First-principles data

We ran r²SCAN with HSE06 band edges on the H_i defect in In2TeO6 (indium tellurate) (space group P321) (growth conditions most conducive to defect formation) and found that its defect formation energy of the +1 charge state for EF at the valence band edge is -2.34 eV and its defect formation energy of the 0 charge state for EF at the valence band edge is 0.72 eV.
We ran r²SCAN with HSE06 band edges on the H_i defect in Y2O2Te (yttrium oxytelluride) (space group I4/mmm) (growth conditions most conducive to defect formation) and found that its defect formation energy of the +1 charge state for EF at the valence band edge is 1.23 eV and its defect formation energy of the -1 charge state for EF at the valence band edge is 2.22 eV.
We ran r²SCAN with HSE06 band edges on the N_O defect in BaAs2O6 (space group C2/c) (8f site at (0.18, 0.38, 0.04), most favorable growth conditions for the defect) and found that its defect formation energy of the +3 charge state for EF at the valence band edge is 1.47 eV, its defect formation energy of the +2 charge state for EF at the valence band edge is 1.90 eV, its defect formation energy of the 0 charge state for EF at the valence band edge is 4.05 eV and its defect formation energy of the -1 charge state for EF at the valence band edge is 6.30 eV.
We ran r²SCAN+rVV10 with HSE06 band edges on the Co_Cu defect in Cu2HgSiTe3S (space group Cm) (growth conditions most conducive to defect formation) (remark: further charges may be stable) and found that its defect formation energy of the +1 charge state for EF at the valence band edge is 0.78 eV and its defect formation energy of the 0 charge state for EF at the valence band edge is 1.16 eV.